excess nitrogen atom in a-Mo2C, averaged over structural models, half occupation of the deepest site at equilibrium with ideal-gas N2 | PBEsol on rescaled r²SCAN geometries (remark: not checked against measurements; a most stable site has a host atom moved to another place, and a lower one may have been missed; a cell of the glass isn't fully settled; a learned potential made the glass) | log₁₀[p_gas(25 °C)/bar] -40.8 | log₁₀[p_gas(100 °C)/bar] -30.8 | log₁₀[p_gas(400 °C)/bar] -13.0
CF on I-precovered Ru(0001) (5.9 I/nm²), supercell area of 1.02 nm² | rev-vdW-DF2 (remark: this method missed its lab check on clean surfaces) | formation energy w.r.t. CH4(g) + HF(g) + H2(g) 1.49 eV | change in E_ads with respect to the pristine surface (positive = less strongly bound) 0.45 eV